Computed values

compound & system & method & remark & thermochemical onset at 0 K [eV] \\
\hline
EI fragmentation of gaseous Ru(NH₃) to Ru⁺ (Ru(NH₃) + e⁻ → Ru⁺ + NH₃ + 2e⁻) & - & CCSD(T)//ωB97X-D3(BJ) & not checked against measurements; a ground state's spin is unsure; an atom's spin-orbit lowering may be too small & 7.61 \\
the gas-phase dissociative electron attachment e⁻ + EtCpH → C7H9⁻ (SMILES C[CH]C1=CC=CC1) + H & parent molecule: 1-ethylcyclopentadiene & ωB97M-V//ωB97X-D3(BJ) & not checked against measurements & 2.86 \\
gas-phase dissociative electron attachment e⁻ + PCl2(OSiMe3) → PCl(OSiMe3) + Cl⁻ & - & PBE0-D3(BJ)//ωB97X-D3(BJ) & not checked against measurements & -0.03 \\
neutral loss of OH on electron ionization of gaseous ZnF(OH) (products: ZnF⁺ + OH + 2 e⁻) & - & PBE0-D3(BJ)//ωB97X-D3(BJ) & not checked against measurements & 13.47 \\